Computed values

Formula, Case, Theory, Remark, Result
parallel bilayer of H-MoTe2 midway between AbA BcB and AbA CaC stacking, "biaxial strain ε = +1%, site order: bottom to top, uppercase = anion", HSE06-D3(BJ) on r2SCAN+rVV10 geometries, "not checked against measurements; sensitive to the layer spacing, which this method didn't relax", energy relative to AbA BcB stacking 44.16 meV per unit cell
"2L WSe2 (parallel, AbA/AbA)", "biaxial strain ε = +1%, site order: bottom to top, uppercase = anion", HSE06-D3(BJ) on r2SCAN+rVV10 geometries, "not checked against measurements; sensitive to the layer spacing, which this method didn't relax", energy relative to AbA BcB stacking 143.33 meV per unit cell
parallel bilayer of MoS2 with its upper layer shifted 5/12 of the cell's long diagonal from AbA AbA stacking, "at +2% biaxial strain, sites lettered from the bottom, anions in capitals, AbA BcB is at 1/3", r2SCAN+rVV10, not checked against measurements, energy relative to AbA BcB stacking 8.95 meV per unit cell; interlayer spacing between the facing atomic planes 3.139 Å; electrostatic potential step (vacuum above minus below) -38.9 mV
bilayer of MoSSe (S-Mo-Se from the bottom) on MoSe2 midway between AbA BcB and AbA CaC stacking, "stacking written from the bottom layer up, anion sites capitalized, lattice mismatch fully accommodated by strain", r2SCAN+rVV10, not checked against measurements, energy relative to AbA BcB stacking 18.36 meV per unit cell; interlayer spacing between the facing atomic planes 3.263 Å; electrostatic potential step (vacuum above minus below) 645.4 mV
0°-aligned MoSe2 homobilayer with a lateral offset midway between those of AbA BcB and AbA CaC stacking, "biaxial strain ε = +1%, site order: bottom to top, uppercase = anion", rev-vdW-DF2, not checked against measurements; sensitive to the choice of valence shells, energy relative to AbA BcB stacking 18.21 meV per unit cell; interlayer spacing between the facing atomic planes 3.257 Å
bilayer of WSSe (Se-W-S from the bottom) on MoSSe (Se-Mo-S from the bottom) in AbA AbA stacking, "stacking written from the bottom layer up, anion sites capitalized, lattice mismatch fully accommodated by strain", DFT-LDA, not checked against measurements, energy relative to AbA BcB stacking 64.14 meV per unit cell; interlayer spacing between the facing atomic planes 3.717 Å; electrostatic potential step (vacuum above minus below) -1336.2 mV
parallel bilayer of WS2 with its upper layer shifted 5/12 of the cell's long diagonal from AbA AbA stacking, "at -2% biaxial strain, sites lettered from the bottom, anions in capitals, AbA BcB is at 1/3", r2SCAN+rVV10, not checked against measurements, energy relative to AbA BcB stacking 7.21 meV per unit cell; interlayer spacing between the facing atomic planes 3.219 Å; electrostatic potential step (vacuum above minus below) -29.9 mV
bilayer of WSSe (S-W-Se from the bottom) on WSe2 midway between AbA BcB and AbA CaC stacking, "stacking written from the bottom layer up, anion sites capitalized, lattice mismatch fully accommodated by strain", HSE06-D3(BJ) on r2SCAN+rVV10 geometries, "not checked against measurements; sensitive to the layer spacing, which this method didn't relax", energy relative to AbA BcB stacking 34.38 meV per unit cell
bilayer of MoSSe (S-Mo-Se from the bottom) on WSe2 midway between AbA BcB and AbA CaC stacking, "stacking written from the bottom layer up, anion sites capitalized, lattice mismatch fully accommodated by strain", HSE06-D3(BJ) on r2SCAN+rVV10 geometries, "not checked against measurements; sensitive to the layer spacing, which this method didn't relax", energy relative to AbA BcB stacking 33.26 meV per unit cell
"AbA-CaC-stacked bilayer of Janus H-WSTe (S-W-Te, bottom to top) on WSe2", "stacking written from the bottom layer up, anion sites capitalized, lattice mismatch fully accommodated by strain", HSE06-D3(BJ) on r2SCAN+rVV10 geometries, "not checked against measurements; sensitive to the layer spacing, which this method didn't relax", energy relative to AbA BcB stacking 11.86 meV per unit cell
a bilayer of MoSSe (S-Mo-Se from the bottom) on MoSSe (Se-Mo-S from the bottom) in AbA AbA stacking, "sites lettered from the bottom, anions in capitals", optB86b-vdW, not checked against measurements; sensitive to the choice of valence shells, energy relative to AbA BcB stacking 75.83 meV per unit cell; interlayer spacing between the facing atomic planes 3.623 Å